## slab model of the orthorhombic Pbcn ZrO2 (100) surface (free-standing, 6 cation layers), indexed on a 5.0 × 5.6 × 5.2 Å cell, with 1 HF taken up on each face per 29 Å² cell
one-shot HSE06 on r2SCAN+rVV10 orbitals and geometries results
remark: not checked against measurements; the Pbcn crystal isn't quite a minimum; the bare film is only metastable
binding energy per adsorbed HF relative to the pristine film (negative for favorable binding): -2.608 eV

## unsupported monoclinic θ-Al2O3(001) film (C2/m, 6 cation layers), indexed on a 11.8 × 2.9 × 5.6 Å cell, 2×1 cell, with 1 H2O taken up on each face per 34 Å² cell
r2SCAN+rVV10 results
remark: this method missed its lab check
binding energy per adsorbed H2O relative to the pristine film (negative for favorable binding): -2.872 eV

## isolated ZnO(0001) slab of 6 cation planes built from the P6_3mc wurtzite phase, 2×2 cell, with 2 × (NH2⁻ added on the positive face and H⁺ added on the negative face) per 36 Å² cell
r2SCAN on r2SCAN+rVV10 geometries results
remark: not checked against measurements; the bare film is only metastable
E(products) − E(reactants) per pair of charges put on the faces when the bare slab takes up NH3: -2.706 eV

## free-standing (001) slab of polar orthorhombic (Pca21) Hf0.5Zr0.5O2 with 6 cation layers, polar axis c, Hf and Zr in alternate planes, with 1 × (O replaced by N on the positive face and H⁺ added on the negative face) per 26 Å² cell
r2SCAN on r2SCAN+rVV10 geometries results
remark: not checked against measurements; rough, as the bare film leaves this phase
energy change relative to the clean slab per surface charge pair added, with NH3 uptake and H2O release (negative if favourable): 3.122 eV

## vacuum-separated HfO2 (101) slab containing 5 cation planes and constructed from the tetragonal structure (space group P42/nmc), indexed on a 3.6 × 3.6 × 5.2 Å cell, with 1 × (O added as a peroxide) on each face per 45 Å² cell
r2SCAN on r2SCAN+rVV10 geometries results
remark: not checked against measurements; the bare film is only metastable
energy of the peroxide-bearing film minus that of the bare film and the O2 consumed, per added O: -0.097 eV